First-principles data

Compound  Case  Method  Remark  Infrared intensity (per cell, field normal to the surface) [km/mol]
zinc-blende ZnS(110), with one H2S for each top Zn, a third of them split into SH and H  band of the S-H stretch of weakly hydrogen-bonded SH bonded to Zn (one mode per cell), 1.2 nm² cell  rev-vdW-DF2  not checked against measurements  5.8